{"compound": "V2CrGaO6", "space_group": "No. 146", "method": "HISS", "theoretical ε(lowest unoccupied) − ε(highest occupied) [eV]": 3.986, "largest single-site spin moment (m_max) [Bohr magnetons]": 2.575}
{"compound": "Y3AlO", "space_group": "R-3m", "method": "GGA-PBEsol", "theoretical Eg [eV]": 0.00}
{"compound": "Cu2AlBSe4", "space_group": "I-4", "system": "(100) surface, 13.4 Å film", "method": "PET-MAD-S 1.6 (machine-learned potential)", "surface energy γ [J/m^2]": 0.87}
{"compound": "Pd13Ag3", "space_group": "No. 38", "method": "r²SCAN", "mean density of states in a window of roughly ±0.4 eV centred on EF [states/eV per atom]": 1.341}
{"compound": "Ta2Fe3Co", "space_group": "No. 166", "system": "neutral O_i, 24 atoms per supercell", "method": "r²SCAN", "maximum host-atom displacement Δr_max [Å]": 0.300}
{"compound": "TaSn2", "space_group": "No. 140", "system": "Ga_Sn, 1 of 16 replaced", "method": "GGA-PBEsol", "substitution energy [eV]": 0.27}
{"compound": "Y3MnAl3Ge2(10-10) surface", "space_group": "No. 189", "system": "film thickness 17.9 Å", "method": "GGA-PBEsol", "remark": "not the ground state", "net magnetization [μB per atom]": 0.24}
{"compound": "Sc2CuS(001) surface", "space_group": "No. 63", "system": "film thickness 11.2 Å", "method": "HSE", "remark": "doubtful: it includes the strain energy of another functional's geometry", "surface energy γ [J/m^2]": 1.25}
{"compound": "Ti3FeIr2", "space_group": "No. 123", "method": "HSE", "remark": "doubtful: it includes the strain energy of another functional's geometry", "heat of formation [eV per atom]": -0.66}
{"compound": "MgPd3P", "space_group": "No. 11", "method": "HSE12s", "mean density of states in a window of roughly ±0.2 eV centred on EF [states/eV per atom]": 0.320}
{"compound": "InAl4P3Sb2", "space_group": "No. 160", "system": "Sn_In, 1 of 4 replaced", "method": "GGA-PBEsol", "theoretical ε(lowest unoccupied) − ε(highest occupied) [eV]": 0.000}
{"compound": "Ni4B4ClF19", "space_group": "No. 5", "method": "vdW-DF-cx", "remark": "not the ground state; doubtful", "theoretical largest Eg near the Fermi energy [eV]": 2.954}